Relaxed structures from a DFT study of these cases:
- an O vacancy with 2 N in place of 2 O beside it near the interface of amorphous Al2O3 on amorphous SiO2
- an O vacancy near the interface of amorphous Al2O3 on amorphous SiO2

They can include metastable forms and reference structures, such as a clean host or a free molecule. Learned potentials proposed many of the starting structures, and made any amorphous part.

A periodic cell (Al52N2O145Si35, charge +3, net moment 1 μB), relaxed in r2SCAN:
234
Lattice="11 0 0 0 11 0 0 0 24.3453" pbc="T T T"
Al 2.455 8.334 0.049
Al 5.365 0.999 0.156
Al 2.538 2.928 0.158
O 2.906 6.332 0.185
Si 7.157 7.411 0.28
O 1.1 1.95 0.384
Si 8.937 5.139 0.412
O 4.251 8.661 0.383
O 4.087 2.154 0.556
Al 6.038 4.804 0.589
O 2.433 10.239 0.585
Al 0.962 0.199 0.722
Al 10.565 2.806 0.831
O 9.47 1.548 1.167
O 7.696 4.35 1.166
O 6.084 6.534 1.185
Al 9.872 7.767 1.242
O 8.113 8.271 1.325
O 9.648 6.023 1.619
Al 3.888 9.991 1.602
O 1.845 7.937 1.679
O 5.178 0.183 1.767
O 2.672 3.762 1.784
Al 2.411 6.26 1.929
O 5.484 4.095 2.088
Al 4.197 2.964 2.208
O 10.968 3.559 2.385
O 0.688 10.848 2.468
Al 8.545 1.262 2.558
O 10.512 8.56 2.611
O 7.532 10.841 2.796
Al 5.452 6.773 2.908
Al 7.438 9.101 2.881
Al 1.3 9.165 2.85
Al 7.162 4.103 3.001
Al 10.36 5.15 3.012
O 1.226 5.543 3.046
O 5.838 8.454 3.007
O 7.143 2.269 3.142
Al 1.553 3.688 3.23
O 3.711 6.432 3.169
O 3.118 9.836 3.175
Al 5.976 0.862 3.279
O 4.475 1.99 3.653
O 8.8 4.362 3.704
Al 0.395 0.86 3.867
O 9.676 1.345 3.936
O 1.704 2.003 3.919
O 6.4 5.616 3.926
O 8.414 8.567 4.242
O 10.117 6.31 4.314
Al 10.224 8.036 4.334
O 2.83 4.069 4.449
O 1.016 8.531 4.49
Al 3.929 10.253 4.672
O 5.634 10.813 4.732
Al 3.017 5.78 4.757
Al 3.225 2.347 5.001
Al 9.453 2.419 5.328
O 10.879 3.434 5.355
Al 9.143 5.189 5.353
O 0.378 10.886 5.405
O 3.111 0.54 5.598
O 3.575 8.81 5.647
Al 6.215 5.961 5.728
O 4.39 5.796 5.826
Al 7.918 8.181 5.921
O 8.012 6.373 6.03
Al 1.875 8.345 5.971
O 8.386 3.625 6.073
O 1.982 6.602 6.139
O 6.132 7.746 6.177
O 9.948 8.411 6.194
Al 6.466 0.016 6.318
Al 9.884 10.416 6.364
Al 1.705 0.186 6.56
O 9.607 1.224 6.624
O 8.033 10.026 6.563
O 3.555 2.981 6.708
O 10.298 5.515 6.742
O 6.584 1.621 6.78
O 6.074 4.596 6.948
Al 4.723 8.471 6.921
Al 0.022 3.974 6.994
Al 7.084 3.19 7.142
Al 4.327 4.588 7.245
O 1.681 9.558 7.349
O 5.623 9.935 7.361
O 1.306 1.495 7.649
Al 9.889 6.946 7.635
O 1.568 4.261 7.704
Al 1.87 5.98 7.857
Al 10.517 1.337 8.227
O 10.083 10.49 8.203
Al 2.533 2.826 8.264
O 10.128 3.154 8.334
O 3.573 5.901 8.349
O 8.597 8.079 8.306
Al 8.489 9.831 8.439
O 0.505 7.033 8.462
O 3.934 8.725 8.543
O 7.284 3.499 8.934
O 8.89 5.744 8.933
O 4.213 3.631 9.021
Al 2.382 9.402 9.022
Al 5.581 9.491 9.095
Al 8.937 4.038 9.279
Al 7.714 7.001 9.388
O 6.122 7.794 9.579
O 7.269 10.134 9.595
O 4.996 0.07 9.742
Al 5.78 3.663 9.888
O 1.895 2.721 9.983
O 2.422 10.851 10.016
N 10.868 1.178 10.098
N 8.141 1.4 10.095
Al 3.708 5.369 10.142
O 1.739 5.472 10.158
Al 0.682 6.936 10.246
O 1.885 8.252 10.337
Al 6.549 0.602 10.508
O 5.576 5.275 10.492
Al 1.614 1.211 10.892
Si 9.51 1.734 10.998
O 9.504 3.527 11.025
O 10.252 7.471 11.044
O 7.737 6.774 11.118
O 5.949 2.478 11.204
O 3.963 6.881 11.16
Al 3.986 10.812 11.175
Al 1.571 3.968 11.283
Al 5.824 6.95 11.252
O 3.304 4.146 11.74
Si 2.895 7.994 11.664
Si 9.033 7.173 12.046
O 3.665 9.321 11.965
O 5.77 10.957 11.987
O 3.071 1.002 12.111
O 0.865 2.306 12.286
O 9.577 1.205 12.514
O 0.82 4.971 12.504
O 7.566 4.018 12.591
Si 9.136 4.271 12.615
Si 6.353 2.993 12.748
O 1.893 7.371 12.748
O 9.365 5.811 12.835
O 6.007 7.771 12.793
O 8.57 8.315 13.075
Si 10.67 2.05 13.411
Si 3.613 4.031 13.361
O 5.215 3.879 13.459
Si 1.512 5.985 13.545
Si 6.053 0.249 13.564
O 6.819 1.692 13.582
O 9.923 3.444 13.717
Si 3.194 1.105 13.762
Si 7.081 8.421 13.797
O 3.01 2.686 14.06
O 2.916 5.306 14.073
O 6.862 10.012 14.147
O 4.615 0.519 14.238
O 2.094 0.168 14.45
O 0.494 6.408 14.696
O 10.894 1.344 14.807
O 7.111 7.698 15.236
Si 1.01 0.49 15.612
Si 10.903 6.492 16.188
O 0.396 10.178 16.254
O 9.746 5.383 16.44
O 10.234 7.936 16.502
O 1.695 1.385 16.732
Si 6.875 7.84 16.829
O 1.138 6.274 17.187
O 5.372 7.359 17.178
O 7.133 9.407 17.274
Si 10.675 9.237 17.352
O 8.136 1.172 17.6
O 1.746 3.776 17.623
O 7.742 6.693 17.574
Si 8.787 5.485 17.754
O 3.178 8.347 17.943
O 8.131 3.993 17.953
Si 1.849 2.248 18.066
O 9.47 9.999 18.083
Si 7.972 10.574 18.077
Si 1.879 5.272 18.194
O 3.431 5.726 18.226
Si 4.224 7.147 18.266
Si 7.972 2.498 18.583
O 0.651 8.813 18.558
O 3.286 1.943 18.75
O 9.709 6.027 18.986
Si 2.168 8.961 19.037
O 0.725 1.807 19.177
O 6.498 2.249 19.242
O 2.496 10.512 19.245
O 7.275 10.733 19.547
O 1.132 5.285 19.647
O 9.038 2.437 19.834
O 4.756 7.275 19.812
Si 3.301 0.76 19.857
Si 6.3 0.897 20.137
O 4.795 0.343 20.176
Si 10.693 5.748 20.24
O 2.387 8.118 20.402
Si 0.809 1.435 20.76
O 2.385 1.257 21.134
O 9.796 4.692 21.076
Si 3.738 7.503 21.057
O 10.945 0.148 21.235
Si 9.553 3.131 21.208
O 10.984 6.856 21.351
O 0.036 2.575 21.615
O 6.592 1.283 21.658
O 3.432 6.17 21.904
O 4.376 8.587 22.073
O 9.979 9.024 22.067
O 8.503 2.861 22.402
Si 10.125 10.57 22.523
Si 0.045 7.887 22.571
O 8.691 0.259 22.727
Si 7.685 1.519 22.806
O 1.55 8.313 22.939
O 2.512 4.062 23.246
Si 3.47 5.346 23.287
Si 5.105 9.136 23.37
O 5.123 10.711 23.408
O 6.544 8.401 23.55
O 4.99 4.879 23.615
O 8.034 6.228 23.905
O 10.888 10.557 23.919
O 10.427 7.458 24.003
O 6.884 1.744 24.186
O 10.027 4.151 24.189

A periodic cell (Al52N2O145Si35, charge +3, net moment 1 μB), relaxed in r2SCAN:
234
Lattice="11 0 0 0 11 0 0 0 24.3453" pbc="T T T"
Al 2.399 8.366 0.031
Al 5.36 0.978 0.117
Al 2.491 2.879 0.121
O 2.87 6.33 0.167
Si 7.103 7.351 0.229
O 4.194 8.694 0.35
O 1.037 1.921 0.378
Si 8.877 5.093 0.392
O 4.056 2.114 0.486
Al 5.98 4.745 0.56
O 2.355 10.254 0.606
Al 0.866 0.187 0.779
Al 10.511 2.757 0.853
O 7.64 4.295 1.14
O 9.438 1.491 1.232
O 6.046 6.475 1.161
Al 9.819 7.727 1.192
O 8.063 8.244 1.238
O 9.558 5.992 1.605
Al 3.826 9.99 1.601
O 5.122 0.184 1.738
O 1.852 7.955 1.682
O 2.641 3.654 1.773
Al 2.375 6.274 1.899
O 5.426 4.034 2.062
Al 4.166 2.865 2.167
O 10.898 3.483 2.429
O 0.579 10.84 2.527
Al 8.483 1.185 2.604
O 10.497 8.476 2.568
Al 7.395 9.012 2.831
Al 1.236 9.167 2.842
O 7.468 10.759 2.801
O 1.174 5.478 2.918
Al 5.419 6.721 2.885
O 5.777 8.406 2.944
Al 7.101 4.036 2.967
Al 10.314 5.112 2.953
O 7.07 2.21 3.107
Al 1.527 3.619 3.182
O 3.676 6.364 3.155
O 3.043 9.857 3.171
Al 5.912 0.806 3.271
O 4.398 1.957 3.668
O 8.732 4.351 3.673
O 1.655 1.938 3.889
O 6.343 5.548 3.922
Al 0.281 0.845 3.965
O 9.532 1.243 4.028
O 8.367 8.25 4.076
O 10.152 6.193 4.326
Al 10.188 7.941 4.293
O 2.708 4.021 4.502
O 0.951 8.539 4.483
Al 3.015 5.72 4.738
Al 3.828 10.279 4.669
O 5.525 10.763 4.689
Al 3.129 2.306 5.018
Al 9.082 5.087 5.309
O 0.204 10.824 5.497
O 2.987 0.527 5.646
Al 9.338 2.105 5.554
O 10.878 2.921 5.569
O 3.55 8.801 5.617
Al 6.164 5.889 5.717
Al 7.879 8.123 5.801
O 4.34 5.728 5.857
Al 1.861 8.307 5.925
O 1.888 6.549 5.969
O 8.007 9.932 6.048
O 8.425 3.53 6.121
O 8.011 6.279 6.088
O 6.099 7.673 6.064
O 9.855 8.252 6.174
Al 6.558 10.938 6.17
O 6.618 1.594 6.487
Al 9.705 10.175 6.547
Al 1.563 0.099 6.573
O 10.303 5.326 6.675
Al 4.773 8.514 6.839
O 9.419 0.964 6.902
O 3.468 2.958 6.869
O 6.035 4.541 6.948
Al 7.026 3.114 7.104
Al 10.823 3.73 7.068
Al 4.275 4.596 7.341
O 1.656 9.47 7.342
O 5.779 9.902 7.307
Al 9.692 6.735 7.527
Al 1.596 5.872 7.591
O 1.356 4.148 7.749
O 1.177 1.309 7.774
Al 2.259 2.703 8.212
O 3.236 5.884 8.261
O 8.505 7.84 8.318
Al 10.401 1.075 8.409
O 0.352 6.936 8.361
O 4.004 8.773 8.438
O 10.067 10.182 8.411
O 10.076 2.917 8.477
O 7.262 3.31 8.877
O 8.902 5.529 8.967
Al 2.482 9.405 8.958
Al 5.754 9.426 9.004
O 4.418 4.026 9.195
Al 8.881 3.831 9.349
Al 7.527 6.639 9.341
O 6.043 7.729 9.425
Al 9.028 9.134 9.383
O 5.205 10.972 9.726
O 7.508 9.919 9.794
O 1.99 2.716 10.003
Al 5.976 3.856 9.981
Al 3.418 5.343 10.003
O 2.531 10.856 9.977
Al 0.63 7.004 10.097
O 1.976 8.171 10.21
N 10.874 1.056 10.278
O 1.568 5.466 10.287
N 8.194 1.366 10.372
O 6.45 5.488 10.381
Al 6.743 0.337 10.55
O 10.22 8.045 10.738
Al 1.697 1.196 10.908
O 7.859 7.402 10.924
O 4.082 6.705 11.029
O 9.488 3.486 11.119
Al 4.096 10.801 11.119
Si 9.577 1.714 11.224
Al 5.931 7.093 11.176
O 6.101 2.802 11.361
Al 1.595 3.956 11.406
Si 3.026 7.887 11.508
O 3.89 9.184 11.696
O 3.354 4.199 11.762
Si 9.123 7.458 11.882
O 5.788 0.114 12.022
O 3.102 0.908 12.126
O 9.613 5.953 12.219
O 0.94 2.4 12.302
Si 9.235 4.439 12.571
O 0.961 4.955 12.685
O 2.039 7.38 12.666
O 9.709 1.321 12.773
O 6.122 7.817 12.767
Si 6.474 3.213 12.893
O 7.685 4.286 12.877
O 8.713 8.333 13.157
Si 3.696 4.125 13.387
Si 10.806 2.291 13.533
Si 6.125 0.383 13.598
O 5.29 4.066 13.576
Si 1.642 6.066 13.596
O 6.862 1.837 13.677
O 10.042 3.697 13.724
Si 3.258 1.136 13.771
Si 7.165 8.495 13.795
O 3.113 2.729 14.011
O 3.039 5.401 14.144
O 6.971 10.109 14.068
O 4.67 0.547 14.277
O 2.117 0.256 14.476
O 0.59 6.587 14.683
O 0.13 1.741 14.975
O 7.127 7.797 15.237
Si 1.089 0.633 15.677
Si 10.947 6.59 16.167
O 0.276 10.37 16.19
O 9.768 5.488 16.362
O 10.288 8.037 16.472
Si 6.892 7.894 16.839
O 1.886 1.321 16.865
O 1.151 6.291 17.18
O 5.402 7.378 17.186
Si 10.684 9.358 17.311
O 7.129 9.463 17.287
O 7.785 6.749 17.549
O 8.153 1.218 17.587
O 1.747 3.773 17.644
Si 8.827 5.534 17.7
O 8.181 4.032 17.894
O 3.218 8.392 17.926
O 9.468 10.037 18.101
Si 7.978 10.628 18.085
Si 1.904 2.267 18.159
Si 1.892 5.286 18.187
O 3.441 5.748 18.188
Si 4.237 7.169 18.257
O 0.712 8.959 18.471
Si 7.995 2.554 18.561
O 3.319 2.039 18.908
O 9.759 6.04 18.932
Si 2.208 9.016 19.015
O 0.756 1.791 19.233
O 6.512 2.309 19.211
O 2.574 10.546 19.296
O 1.157 5.309 19.644
O 7.293 10.802 19.556
O 9.043 2.487 19.826
O 4.737 7.272 19.815
Si 3.327 0.8 19.955
Si 6.319 0.972 20.133
O 4.83 0.387 20.229
Si 10.707 5.772 20.214
O 2.352 8.111 20.35
Si 0.809 1.421 20.824
Si 3.687 7.5 21.038
O 9.814 4.728 21.062
O 2.384 1.247 21.228
Si 9.568 3.169 21.208
O 10.97 0.12 21.295
O 10.969 6.913 21.297
O 6.598 1.394 21.645
O 0.027 2.582 21.635
O 3.377 6.169 21.891
O 4.292 8.607 22.049
O 9.897 9.015 22.118
O 8.506 2.919 22.404
Si 10.089 10.561 22.549
Si 10.998 7.886 22.565
O 8.678 0.31 22.71
Si 7.686 1.576 22.803
O 1.493 8.357 22.927
O 2.45 4.055 23.245
Si 3.416 5.335 23.271
Si 5.066 9.12 23.334
O 5.181 10.691 23.361
O 6.462 8.306 23.486
O 4.934 4.852 23.587
O 7.981 6.164 23.862
O 10.416 7.362 23.981
O 10.79 10.518 23.984
O 6.868 1.769 24.18
O 9.996 4.108 24.22

A periodic cell (Al52N2O145Si35, charge +4), relaxed in r2SCAN:
234
Lattice="11 0 0 0 11 0 0 0 24.3453" pbc="T T T"
Al 2.433 8.353 0.007
Al 5.38 1.035 0.125
Al 2.571 2.962 0.125
O 2.931 6.354 0.149
Si 7.182 7.455 0.205
O 4.235 8.697 0.339
O 1.137 1.992 0.383
Si 8.997 5.209 0.392
O 4.125 2.214 0.547
Al 6.108 4.849 0.555
O 2.391 10.265 0.58
Al 0.925 0.242 0.699
Al 10.609 2.879 0.782
O 9.503 1.625 1.064
O 7.761 4.392 1.167
O 6.141 6.58 1.159
Al 9.915 7.797 1.16
O 8.154 8.34 1.215
Al 3.869 10.036 1.538
O 5.167 0.214 1.74
O 9.618 6.077 1.666
O 1.894 7.95 1.673
O 2.708 3.844 1.758
Al 2.467 6.276 1.885
O 5.534 4.168 2.08
Al 4.237 3.039 2.175
O 0.019 3.658 2.346
Al 8.553 1.308 2.42
O 10.551 8.595 2.53
O 0.679 10.901 2.464
Al 7.471 9.155 2.747
O 7.538 10.896 2.719
Al 1.313 9.221 2.776
Al 5.523 6.803 2.871
Al 7.204 4.14 2.967
Al 10.423 5.22 3.008
O 5.898 8.483 2.996
O 7.169 2.312 3.127
O 1.319 5.615 3.13
O 3.785 6.452 3.119
O 3.113 9.888 3.129
Al 5.987 0.902 3.219
Al 1.588 3.723 3.198
O 4.475 2.045 3.623
Al 0.364 0.922 3.839
O 9.692 1.472 3.784
O 8.873 4.288 3.776
O 1.697 2.043 3.903
O 6.493 5.664 3.947
O 8.448 8.594 4.1
Al 10.215 8.126 4.245
O 10.085 6.396 4.277
O 2.856 4.086 4.441
O 0.97 8.662 4.466
Al 3.008 5.812 4.644
Al 3.896 10.366 4.602
O 5.591 10.911 4.696
Al 3.213 2.382 4.964
Al 9.362 2.723 5.003
O 10.918 3.504 5.332
Al 9.09 5.384 5.347
O 0.267 10.998 5.444
O 3.06 0.6 5.598
O 3.539 8.93 5.602
Al 6.202 6.04 5.738
Al 7.832 8.359 5.742
O 4.387 5.786 5.759
Al 1.863 8.424 5.904
O 8.39 3.834 6.089
O 7.995 6.569 6.076
O 1.998 6.683 6.071
O 6.07 7.842 6.11
O 9.863 8.533 6.214
O 7.933 10.14 6.222
Al 6.461 0.155 6.253
O 9.385 1.423 6.343
Al 9.662 10.571 6.281
Al 1.64 0.228 6.534
O 3.498 3.029 6.728
O 10.308 5.695 6.704
O 6.473 1.756 6.796
Al 4.711 8.628 6.835
Al 10.995 4.151 6.907
Al 7.124 3.279 7.116
O 6.069 4.695 7.069
Al 4.299 4.632 7.168
O 1.662 9.604 7.345
O 5.618 10.071 7.335
O 1.236 1.565 7.634
Al 9.851 7.167 7.553
Al 10.409 1.613 7.746
O 1.51 4.348 7.735
Al 1.863 6.072 7.748
Al 2.454 2.888 8.246
O 10.014 10.921 8.173
O 10.124 3.264 8.26
O 3.548 5.932 8.305
O 0.507 7.119 8.431
O 3.969 8.752 8.501
O 8.833 8.406 8.642
O 8.79 5.927 8.773
O 7.424 3.426 8.943
Al 2.387 9.395 8.978
Al 5.58 9.605 9.018
O 4.168 3.668 9.07
Al 8.828 10.091 9.116
Al 9.006 4.236 9.245
Al 7.822 7.212 9.432
O 7.26 10.731 9.534
Al 5.854 3.743 9.728
O 6.265 8.06 9.717
O 4.779 10.991 9.794
O 1.696 2.649 10.064
Al 3.751 5.374 10.062
O 1.759 5.529 10.15
O 2.282 10.792 10.082
Al 0.71 6.954 10.181
O 1.949 8.22 10.301
O 5.646 5.345 10.375
Al 6.206 0.714 10.512
O 9.747 4.16 10.839
N 9.47 10.013 10.937
Al 1.645 1.15 11.011
O 6.003 2.426 11.014
Al 1.538 4.093 11.136
O 4.022 6.88 11.148
O 7.806 6.809 11.168
Al 5.857 6.976 11.216
O 10.351 7.255 11.2
Al 3.842 10.669 11.265
N 10.645 9.731 11.377
O 3.291 4.156 11.643
Si 2.865 7.897 11.669
O 5.657 10.928 12.002
O 0.334 1.282 12.129
Si 9.106 6.926 12.122
O 3.547 9.232 12.141
O 3.07 0.982 12.163
O 7.564 4.018 12.22
Si 9.182 4.165 12.358
Si 6.41 3.002 12.582
O 0.837 4.651 12.63
O 1.804 7.152 12.609
Si 9.445 9.842 12.655
O 6.097 7.744 12.806
O 9.272 5.655 13.058
O 8.741 8.387 13.09
O 9.588 2.894 13.233
O 5.233 3.817 13.289
Si 3.623 4.017 13.257
Si 10.407 1.534 13.431
O 6.874 1.682 13.398
O 9.392 0.172 13.487
Si 6.023 0.3 13.546
Si 1.506 5.825 13.556
Si 3.178 1.121 13.83
Si 6.955 8.427 13.931
O 2.978 2.711 13.981
O 2.996 5.3 14.008
O 6.884 10.039 14.073
O 4.644 0.6 14.291
O 2.106 0.188 14.539
O 0.513 6.324 14.683
O 0.036 1.594 14.884
O 7.184 7.724 15.303
Si 1.012 0.578 15.704
Si 10.934 6.457 16.205
O 0.225 10.278 16.166
O 9.749 5.38 16.43
O 10.31 7.943 16.413
O 1.769 1.322 16.864
Si 6.913 7.828 16.954
O 1.176 6.231 17.176
O 5.41 7.312 17.158
Si 10.682 9.249 17.313
O 7.131 9.407 17.326
O 1.778 3.741 17.65
O 7.801 6.678 17.617
O 8.206 1.143 17.662
Si 8.846 5.454 17.798
O 3.246 8.367 17.894
O 8.197 3.964 17.991
O 9.464 9.903 18.114
Si 1.884 2.238 18.189
Si 1.914 5.243 18.219
O 3.459 5.721 18.209
Si 8.001 10.564 18.164
Si 4.247 7.142 18.258
O 0.744 8.87 18.435
Si 8.027 2.478 18.659
O 3.323 1.973 18.872
O 9.81 6.024 18.962
Si 2.235 8.982 18.996
O 0.752 1.783 19.266
O 6.533 2.231 19.26
O 2.577 10.516 19.258
O 7.301 10.726 19.619
O 1.182 5.257 19.665
O 4.797 7.288 19.788
O 9.069 2.404 19.914
Si 3.337 0.755 19.951
Si 6.334 0.914 20.208
O 4.836 0.344 20.251
Si 10.738 5.724 20.264
O 2.406 8.086 20.328
Si 0.813 1.381 20.86
Si 3.757 7.523 21.023
O 9.818 4.683 21.073
O 2.403 1.206 21.221
O 10.998 0.058 21.273
Si 9.607 3.126 21.28
O 0.034 6.864 21.327
O 6.62 1.337 21.715
O 0.071 2.549 21.693
O 3.485 6.192 21.879
O 4.363 8.643 22.016
O 9.908 8.955 22.164
O 8.551 2.889 22.48
Si 10.118 10.503 22.535
Si 0.041 7.864 22.577
O 8.707 0.258 22.719
Si 7.742 1.536 22.85
O 1.542 8.366 22.901
O 2.558 4.084 23.209
Si 3.511 5.37 23.259
Si 5.086 9.173 23.323
O 5.094 10.748 23.393
O 6.52 8.424 23.49
O 5.029 4.909 23.609
O 8.044 6.245 23.868
O 10.537 7.285 24.013
O 10.844 10.518 23.967
O 6.929 1.734 24.242
O 10.108 4.251 24.176

A periodic cell (Al52N2O145Si35, charge +4), relaxed in r2SCAN:
234
Lattice="11 0 0 0 11 0 0 0 24.3453" pbc="T T T"
Al 2.411 8.392 0.036
Al 5.337 1.032 0.121
Al 2.48 2.931 0.129
O 2.871 6.37 0.185
Si 7.098 7.444 0.228
O 4.202 8.738 0.35
O 1.028 1.962 0.351
Si 8.866 5.179 0.391
O 4.056 2.193 0.498
Al 5.973 4.844 0.563
O 2.364 10.295 0.573
Al 0.875 0.221 0.739
Al 10.511 2.833 0.804
O 7.629 4.372 1.131
O 9.434 1.566 1.181
O 6.042 6.57 1.165
Al 9.821 7.8 1.201
O 8.066 8.334 1.236
O 9.533 6.07 1.614
Al 3.822 10.047 1.587
O 5.126 0.227 1.728
O 1.857 7.995 1.685
O 2.597 3.716 1.778
Al 2.378 6.316 1.922
O 5.412 4.139 2.065
Al 4.149 2.975 2.164
O 10.878 3.569 2.38
O 0.609 10.873 2.489
Al 8.491 1.286 2.571
O 10.504 8.553 2.571
Al 7.391 9.122 2.815
Al 1.261 9.198 2.849
O 7.482 10.864 2.772
O 1.138 5.543 2.921
Al 5.411 6.795 2.903
Al 7.09 4.133 2.973
Al 10.303 5.192 2.953
O 5.793 8.475 2.98
O 7.086 2.308 3.108
Al 1.485 3.695 3.216
O 3.666 6.43 3.193
O 3.049 9.9 3.154
Al 5.914 0.893 3.252
O 4.398 2.026 3.622
O 8.736 4.469 3.672
Al 0.309 0.85 3.913
O 1.61 2.017 3.926
O 6.346 5.62 3.93
O 9.604 1.385 3.959
O 8.387 8.446 4.091
O 10.143 6.314 4.31
Al 10.174 8.062 4.304
O 2.727 4.092 4.46
O 0.936 8.571 4.499
Al 3.861 10.289 4.66
O 5.542 10.864 4.665
Al 3.045 5.771 4.805
Al 3.157 2.344 4.978
Al 9.425 2.397 5.392
O 10.855 3.42 5.361
Al 9.127 5.232 5.355
O 3.497 8.772 5.524
O 0.222 10.903 5.472
O 2.985 0.539 5.58
Al 6.226 5.953 5.76
Al 7.857 8.247 5.785
O 4.408 5.743 5.868
O 8.403 3.677 6.044
O 7.995 6.423 5.995
Al 1.827 8.331 5.952
O 1.994 6.596 6.149
O 6.098 7.747 6.142
Al 6.455 0.038 6.248
O 9.833 8.393 6.219
O 7.947 10.054 6.165
Al 9.684 10.441 6.478
Al 1.6 0.154 6.575
O 6.576 1.692 6.597
O 9.52 1.273 6.737
O 3.546 2.959 6.679
O 10.303 5.56 6.723
Al 4.65 8.46 6.782
Al 0.019 4.006 6.987
O 6.123 4.599 7.019
Al 7.149 3.186 7.146
O 5.388 10.011 7.145
Al 4.369 4.527 7.283
O 1.666 9.52 7.34
Al 9.863 7.037 7.635
O 1.277 1.462 7.697
O 1.581 4.245 7.675
Al 1.876 5.961 7.877
Al 2.533 2.79 8.226
Al 10.52 1.402 8.317
O 10.179 3.193 8.346
O 10.086 10.576 8.285
O 3.568 5.805 8.39
O 3.951 8.611 8.442
O 0.503 7.013 8.467
O 8.815 8.271 8.632
O 8.787 5.821 8.75
O 7.465 3.348 8.935
Al 5.585 9.547 8.861
O 7.133 10.606 8.889
O 4.31 3.534 8.984
Al 2.423 9.325 8.986
Al 8.715 9.941 9.19
Al 9.044 4.16 9.303
Al 7.792 7.102 9.431
O 6.247 7.982 9.644
Al 5.912 3.595 9.813
O 4.966 10.881 9.812
O 1.914 2.667 9.93
O 2.42 10.761 10.006
Al 3.758 5.281 10.16
O 1.69 5.439 10.189
N 10.761 1.045 10.297
Al 0.668 6.91 10.257
O 1.929 8.184 10.312
O 5.641 5.223 10.43
Al 6.599 0.379 10.507
Al 1.684 1.161 10.837
O 9.815 4.154 10.886
N 8.417 10.664 10.946
O 6.197 2.24 11.002
O 7.787 6.729 11.142
O 4.022 6.833 11.133
O 10.288 7.438 11.143
Al 1.478 3.936 11.229
Al 5.875 6.938 11.237
Al 3.988 10.667 11.234
Si 9.723 0.456 11.477
O 3.299 4.095 11.625
Si 2.91 7.902 11.654
O 5.739 10.847 12.015
O 3.098 0.939 12.093
Si 9.057 7.125 12.133
O 3.592 9.237 12.086
O 0.876 2.286 12.168
O 7.644 3.951 12.24
Si 9.215 4.326 12.394
Si 6.528 2.864 12.552
O 0.913 4.792 12.671
O 1.884 7.228 12.681
O 6.036 7.733 12.801
O 10.076 0.683 12.995
O 9.333 5.801 13.009
O 8.583 8.308 13.118
O 5.309 3.688 13.202
Si 3.718 3.969 13.22
O 6.993 1.593 13.437
Si 10.827 2.092 13.454
O 9.755 3.255 13.452
Si 6.106 0.215 13.553
Si 1.658 5.885 13.587
Si 3.251 1.102 13.739
Si 7.088 8.394 13.823
O 3.051 2.689 13.97
O 3.147 5.287 13.971
O 4.696 0.597 14.24
O 6.869 9.98 14.191
O 2.136 0.205 14.466
O 0.74 6.321 14.807
O 0.291 1.874 14.957
O 7.101 7.676 15.267
Si 1.122 0.659 15.653
O 0.202 10.448 16.133
Si 0.015 6.513 16.223
O 9.809 5.449 16.438
O 10.405 8.009 16.39
O 1.949 1.261 16.872
Si 6.892 7.827 16.859
O 5.418 7.279 17.24
Si 10.701 9.361 17.224
O 1.143 6.285 17.344
O 7.096 9.405 17.305
O 8.172 1.169 17.603
O 7.819 6.725 17.599
O 1.741 3.726 17.665
Si 8.857 5.501 17.755
O 8.207 4 17.937
O 3.207 8.279 17.895
O 9.444 9.939 18.039
Si 7.972 10.572 18.08
Si 1.93 2.215 18.158
Si 1.894 5.214 18.271
O 3.452 5.662 18.281
Si 4.239 7.084 18.299
O 0.748 9.042 18.396
Si 8.028 2.511 18.573
O 3.336 2.027 18.941
O 9.77 6.014 19.001
Si 2.232 8.999 18.962
O 0.777 1.703 19.211
O 6.542 2.27 19.219
O 2.705 10.501 19.212
O 7.311 10.757 19.564
O 1.156 5.191 19.726
O 9.07 2.437 19.844
O 4.724 7.282 19.847
Si 3.362 0.762 19.954
Si 6.352 0.937 20.148
O 4.863 0.374 20.276
Si 10.718 5.712 20.277
O 2.329 8.125 20.326
Si 0.815 1.368 20.808
O 9.776 4.689 21.101
Si 3.664 7.538 21.054
O 2.378 1.129 21.217
Si 9.608 3.117 21.222
O 10.902 0.125 21.287
O 0.016 6.835 21.366
O 6.645 1.404 21.646
O 0.1 2.585 21.601
O 3.342 6.218 21.909
O 4.268 8.66 22.047
O 9.916 8.973 22.096
O 8.601 2.811 22.447
Si 10.064 10.513 22.543
Si 0.018 7.872 22.58
O 8.621 0.194 22.751
Si 7.708 1.516 22.841
O 1.509 8.386 22.918
O 2.445 4.099 23.248
Si 3.408 5.38 23.283
Si 5.05 9.186 23.326
O 5.132 10.76 23.346
O 6.461 8.396 23.479
O 4.933 4.914 23.584
O 7.978 6.257 23.862
O 10.466 7.389 24.019
O 10.788 10.518 23.972
O 6.878 1.762 24.196
O 9.979 4.196 24.194
